| compound | symmetry | system | method | calculated electronic band gap [eV] | expt. |
|---|---|---|---|---|---|
| Hf3N | P21/m, monoclinic | - | DFT-r2SCAN | 0.00 | - |
| YBiO4 | P2/c, monoclinic | - | DFT-HSE06 | 2.15 | - |
| LaCuO3 | R-3c, rhombohedral | - | DFT-HSE06 | 1.79 | - |
| Mg5SiP2 | R-3m, rhombohedral | - | r2SCAN+rVV10 | 0.82 | - |
| Zn2V3O8 | P43212, tetragonal | - | DFT-HSE06 | 2.76 | - |
| MnZn2As2 | R-3m, rhombohedral | - | DFT-r2SCAN | 0.00 | - |
| ScKr2F7 | P4mm, tetragonal | - | DFT-HSE06 | 4.56 | - |
| SrTiO2(TeO3) | P21/c, monoclinic | - | DFT-r2SCAN | 3.21 | - |
| ScNi4Si2 | P42/mnm, tetragonal | - | DFT-r2SCAN | 0.00 | - |
| As2Te3 | R3c, rhombohedral | start: HSE06 | G0W0 from HSE06 with spin-orbit coupling | 1.60 | As2Te3 (C2/m): band gap 1.0 eV (298 K) |
| CaMn3Ge | P4/nmm | - | DFT-r2SCAN | 0.00 | - |
| S | C2 | - | DD-RSH-CAM | 4.33 | S (Fddd): band gap 2.5 eV |
| MnTiO2(OH)2 | Fdd2 | - | r2SCAN+U | 2.19 | - |
| La2SiO4 | P21, monoclinic | - | DFT-r2SCAN | 1.14 | - |
| Mn4Rh2IrPt | I4/mmm, tetragonal | - | DFT-r2SCAN | 0.00 | - |
| NaLiLu2(NO3)8 | P1, triclinic | - | DFT-HSE06 | 5.41 | - |